Simulation summary

formula; symmetry; experiment; theory; remark; E_f [eV/atom]
Hf4ZrCN4; R3m; -; LDA; doubtful: it includes the strain energy of another functional's geometry; -1.96
ZrTa3Si8; Amm2; -; SevenNet-l3i5 (machine-learned potential); -; -0.48
WSO6; P4mm; -; PBE; -; -1.27
TaNbRe2; C2/m; -; r2SCAN; -; -0.23
InSc2AlS6; R3; -; MACE-MPA-0 (machine-learned potential); -; -1.30
Li6CSe; P-6m2; -; PBEsol; -; -0.22
SiPbN2F2; Cmmm; -; SevenNet-l3i5 (machine-learned potential); doubtful: it includes the strain energy of another functional's geometry; -0.85
2H-tin disulfide; -; formation enthalpy -154 kJ/mol (298 K); MACE-MPA-0+D3(BJ) (machine-learned potential); -; -0.55